Simulation summary

Crystal	Symmetry	Case	Theory	Result
Pd3Al	P4/mbm	Si substituting for Al, 1 in 8	DFT-r2SCAN	DOS near EF (about ±0.4 eV) 0.495 states/eV per atom
Ni5CuGe2	Pbam	Al atom occupying a Ge lattice site (Al(Ge)), 1 in every 8 substituted	DFT-PBEsol	DOS near EF (about ±0.4 eV) 0.465 states/eV per atom
BaAg2VSe4	I222	-	AM05	DOS near EF (about ±0.4 eV) 0.343 states/eV per atom; electron spin polarization in an energy window around EF 89.26 %; largest local magnetic moment (spin contribution) 1.141 μB
RhAuSn2	P-3m1	Ru atom occupying a Rh lattice site (Ru(Rh)), 1 in every 9 substituted	HSEsol	DOS near EF (about ±0.4 eV) 0.392 states/eV per atom
Rh6Zn5B	Immm	-	DFT-r2SCAN	DOS near EF (about ±0.4 eV) 0.611 states/eV per atom
SrIrSi	P4/nmm	neutral Si on the Ir site (Si(Ir)), 24-atom supercell	HISS	DOS near EF (about ±0.4 eV) 0.371 states/eV per atom
hexagonal Sb2Te	-	Sn atom occupying a Sb lattice site (Sn(Sb)) (site 1 of 3), 1 in every 24 substituted	rVV10	DOS near EF (about ±0.4 eV) 0.215 states/eV per atom
Ti6Al7	R-3m	neutral Al on the Ti site (Al(Ti)) (16-fold site), 52-atom supercell	DFT-r2SCAN	DOS near EF (about ±0.4 eV) 0.577 states/eV per atom